Simulation summary

Task: estimate the SevenNet-0 (machine-learned potential) result for a neutral silicon-on-chromium antisite in CrSi (space group #198) (in the silicon-rich limit, using a cell of 32 atoms).
Answer: E_f -0.17 eV

Task: estimate the revPBE+D3(BJ) result for a neutral zinc-on-tellurium antisite in Zn2TeSe (space group #115) (pure-element reservoirs, 32-atom supercell) (remark: doubtful: it includes the strain energy of another functional's geometry).
Answer: E_f 2.70 eV

Q: What does DFT-r2SCAN give for a neutral oxygen vacancy (next to 1 Ge, 1 Si and 1 Ti) in Ti2SiGeO8 (space group #71) (pure-element reservoirs, 36-atom supercell)?
A: The E_f is 4.75 eV.

Q: What does WC give for a neutral silicon vacancy in stishovite (SiO2) (-3.6% biaxial (001) strain, 24-atom supercell, Si-rich conditions) (remark: doubtful: it includes the strain energy of another functional's geometry)?
A: The E_f is 13.83 eV.

Q: What does PET-OMat-S (machine-learned potential) give for a neutral molybdenum-on-tungsten antisite (site 1 of 2) in MoW2NbSe8 (space group #25) (pure-element reservoirs, 24-atom supercell) (remark: doubtful: it includes the strain energy of another functional's geometry)?
A: The E_f is -0.33 eV.

Task: estimate the MACE-MPA-0 (machine-learned potential) result for a neutral silicon-on-phosphorus antisite (site 1 of 3) in a sheet of SiP (in the phosphorus-rich limit, using a cell of 36 atoms).
Answer: E_f 1.46 eV

Q: What does DFT-PBE give for a neutral Au-on-Ag antisite (next to 12 Ag) in AuAg3 (space group P-6m2) (36-atom cell, Ag-rich) (remark: doubtful: it includes the strain energy of another functional's geometry)?
A: The E_f is -0.22 eV.

Q: What does DFT-PBE give for a neutral indium vacancy in Al3InAs4 (space group #160) (pure-element reservoirs, 32-atom supercell) (remark: doubtful)?
A: The E_f is 2.74 eV.

Q: What does DFT-PBE give for a neutral tin vacancy (site 2 of 2) in Sn3SiO8 (space group #12) (pure-element reservoirs, 36-atom supercell)?
A: The E_f is 10.09 eV.

Task: estimate the DFT (LDA) result for a neutral Se vacancy (site 3 of 3) in W2SSe3 (space group P-1) (24-atom cell, from the pure elements) (remark: doubtful: it includes the strain energy of another functional's geometry).
Answer: E_f 3.23 eV

Q: What does DFT-PBE give for a neutral S-on-Se antisite in Zn2SeS (space group P-4m2) (32-atom cell, from the pure elements)?
A: The E_f is -0.20 eV.

Task: estimate the rSCAN result for a neutral phosphorus vacancy (site 4 of 6) in AlGa2P3 (space group #156) (pure-element reservoirs, 36-atom supercell) (remark: doubtful: it includes the strain energy of another functional's geometry).
Answer: E_f 4.02 eV

Q: What does DFT-r2SCAN give for a neutral yttrium vacancy in YC6 (space group #194) (in the carbon-rich limit, using a cell of 42 atoms) (remark: doubtful: it includes the strain energy of another functional's geometry)?
A: The E_f is -0.35 eV.

Task: estimate the DFT-r2SCAN result for the neutral fluorine interstitial in HgCdS2 (space group #160) (pure-element reservoirs, 28-atom supercell) (remark: doubtful).
Answer: E_f -1.66 eV

Task: estimate the DFT (LDA) result for a neutral molybdenum vacancy (site 1 of 2) in MoN (space group #194) (in the molybdenum-rich limit, using a cell of 32 atoms) (remark: doubtful: it includes the strain energy of another functional's geometry).
Answer: E_f 1.77 eV

Task: estimate the rVV10 result for a neutral molybdenum vacancy in Mo2TiWTe8 (space group #8) (pure-element reservoirs, 24-atom supercell).
Answer: E_f 2.50 eV